DFT (PBE) run on CuGaO2 in R3m, No. 160 finished: length of lattice vector a = 3.291 Å, lattice parameter c = 16.06 Å, ρ = 5.465 g/cm^3, average nearest-neighbor distance = 1.925 Å; vs experiment: CuGaO2 (R-3m): density = 6.034 g/cm³ (X-ray)
GFN1-xTB (tight binding) run on WMoSe4, isolated sheet, +3% in-plane biaxial strain (remark: without LO-TO splitting) finished: highest Γ-point phonon frequency = 296 cm⁻¹
PBE0 run on CdZnS2 in P-4m2, on the lattice of CdZnSe2 finished: calculated min. direct gap = 2.614 eV
rVV10 run on RbKAl2F8 in Cmmm, No. 65 (remark: doubtful) finished: directionally averaged hole effective mass (harmonic mean) = 3.229 mₑ
PBEsol+U run on IrMoO4 in Cmmm, No. 65 (remark: not the ground state) finished: total magnetic moment per atom = 0.20 μB/atom
r2SCAN+rVV10 run on WMo3Te8 in Pmm2 (remark: doubtful) finished: electron effective mass = 0.48 mₑ
PBE+D3(BJ) run on BiSbSeTe2 in P21/m, +2.4% uniaxial strain along [100], other dimensions held finished: strain energy E_s = 4.202 meV per atom, longitudinal stress in uniaxial tension (+) or compression (−) = 1.794 GPa
DFT (PBEsol) run on CoNi4Si10 in I4/m, No. 87, at p = 5 GPa finished: electronic density of states near the Fermi level (within about 0.4 eV) = 0.218 states/eV per atom
DFT (PBEsol) run on Sr2ZrRuO6 in I4/m finished: mean atomic volume = 12.8 Å³ per atom
HSE06@PBE run on Hf3ZrO8 in Pmm2, No. 25, (100) biaxial strain, ε = -0.8% finished: calculated bandgap = 6.36 eV
DFT-LDA run on YSc2Al2N5 in R3m, No. 160, at p = 3 GPa (remark: doubtful: the gap is so narrow that the bands may be inverted) finished: directionally averaged hole effective mass (harmonic mean) = 0.430 mₑ
DFT (PBEsol) run on Sr2CaF6 in Immm, +3.6% biaxial strain in the (001) plane finished: lowest optical phonon frequency at Γ (imaginary shown as negative) = 100.8 cm⁻¹, average ε_∞ = 2.274
PET-MAD-S 1.6 (machine-learned potential) run on merenskyite (PdTe2), at p = 1.5 GPa finished: lowest optical phonon frequency at Γ (imaginary shown as negative) = 76.24 cm⁻¹
MACE-MPA-0 (machine-learned potential) run on HgZn5S3Se3 in P3m1, No. 156 finished: C44 = 22.35 GPa, VRH Poisson's ratio = 0.307, longitudinal wave velocity of the polycrystalline aggregate = 4.235 km s⁻¹, speed of sound (shear waves, polycrystal) = 2.233 km s⁻¹, θ_D^el = 261.1 K
DFT (PBE) run on HfSnS4 in I-4, No. 82 finished: directionally averaged hole effective mass (harmonic mean) = 1.471 mₑ
DFT (PBEsol) run on EuPbS2 in R-3m, No. 166 finished: total magnetic moment per atom = 1.75 μB/atom